Calculated properties

crystal  system  method  remark  result
amorphous Si₃N₄ surface with 4.3 F/nm² and 4.3 NH/nm²  etch step (*N)SiF3 + CHF3(g) → *N(CHF2) + SiF4(g) (CHF3 breaking the last Si-N back bond; once the site has reacted with 2 HF), at the Si that starts bonded to F at 1.57, F at 1.58, F at 1.58 and N at 1.67 Å, whose 1.67 Å bond breaks, 1.16 nm² cell  HSE06-D3(BJ)//r2SCAN+rVV10  one patch of a glass that a learned potential made; one site of one small amorphous model; the surface is metastable, as it has a lower form  computed Eg of the thin slab before reaction, surface states included 5.08 eV; pre-reaction highest occupied energy level of the slab with respect to vacuum -6.86 eV; lowest unoccupied orbital energy of the initial slab on the absolute vacuum scale -1.79 eV; computed electronic gap of the thin slab model at the TS geometry, counting surface states 2.29 eV
α-cristobalite SiO2(101) with 4.9 single silanols per nm²  reaction O-InEt2* + H2O → O-InEt(OH)* + C2H6 (co-reactant's ligand exchange; following O-H* + InEt3 → O-InEt2* + C2H6; the grafted In is bonded to one O and one OH of the surface), 1.63 nm² cell  HSE06-D3(BJ)//r2SCAN+rVV10  -  computed thin-slab Eg including surface states prior to reaction 5.28 eV; vacuum-aligned highest occupied eigenvalue of the initial slab -6.46 eV; position of the initial slab's lowest empty electronic state relative to E_vac -1.17 eV; computed E_gap (thin slab, incl. surface states, TS) 5.80 eV; computed final-state band gap Eg of the thin slab (with surface states, without any gas-phase product) 5.84 eV; vacuum-aligned highest occupied eigenvalue of the slab in the final state without any gas-phase product -7.70 eV